crystal	space group	theory	remark	harmonic average of the effective mass of holes over crystal directions [mₑ]
NaIO2F2	Cmcm	PBEsol	doubtful	2.021